First-principles data

| Crystal | Case | Theory | Remark | Mixing energy relative to isostructural Cr$_{2}$Cl$_{3}$Br$_{3}$ and Cr$_{2}$I$_{3}$Br$_{3}$ sheets [meV per atom] |
|---|---|---|---|---|
| Cr2I2ClBr3 | sheet | PBE | doubtful: the cell and its end members may not have kept one structure | 0.232 |